DFT results

At the PET-OMAD-S (machine-learned potential) level, Pb$_3$SiO$_8$ in Immm (remark: doubtful: the cell and its end members may not have kept one structure) shows an E$_{mix}$ (ref. PbO$_2$ and SiO$_2$, both P42/mnm) of 116.0 meV atom⁻¹.